First-principles data

| crystal | system | functional | remark | Bader charge of the attacked Se [e] | Bader charge of the leaving Se [e] | Bader charge of the molecule's S [e] | Bader charge of the transferred H [e] |
|---|---|---|---|---|---|---|---|
| GeSe₂ in non-crystalline form | reaction Se-Se + H2S → Se-SH + H-Se of one molecule with one Se-Se bond, at one 2.34 Å bond picked for a low transition state and for a low product, with the attacked Se bonded to 1 Se and 1 Ge, and the leaving Se to 1 Se and 1 Ge at an angle of 101° to the bond, with the molecule beside it, before it reacts | r2SCAN+rVV10 | a learned potential made the glass | -0.20 | -0.27 | 0.05 | -0.02 |